1. amorphous HfO2 with 6.7 OH per 100 Å² of surface, reaction tBuCOOH → O2CtBu* + H* (by O-H scission; tBuCOOH = pivalic acid), 1.19 nm² of surface per supercell: r2SCAN+rVV10 (remark: one patch of a glass that a learned potential made; other bonds change too) length of the new H-O bond in the product 0.98 Å, length of the new O-Hf bond in the product 2.41 Å
2. amorphous TiO2 with 4.1 OH per nm², reaction O-H* + MoO2Cl2 → O-MoOCl2(OH)*, 1.46 nm² cell: r2SCAN+rVV10 (remark: one patch of a glass that a learned potential made) length of the new H-O bond in the product 0.99 Å, length of the new Mo-O bond in the product 1.84 Å
3. amorphous SiO2 with 4.1 OH per 100 Å² of surface, reaction SiMe3(NHSiMe3) → hmds* + H* (by N-H scission, opening one of the surface's Si-O bonds; SiMe3(NHSiMe3) = hexamethyldisilazane), 1.45 nm² of surface per supercell: r2SCAN+rVV10 (remark: one patch of a glass that a learned potential made; the slab has a lower form) length of the new H-O bond in the product 0.99 Å, length of the new N-Si bond in the product 1.71 Å
4. O-terminated TiN(111) with 1 ML O on the sites of the next N layer and H on 1/3 of the O atoms, reaction O-H* + MoO2Br2 → O-MoOBr2(OH)*, 0.93 nm² of surface per supercell: r2SCAN+rVV10 length of the new H-O bond in the product 0.99 Å, length of the new Mo-O bond in the product 2.50 Å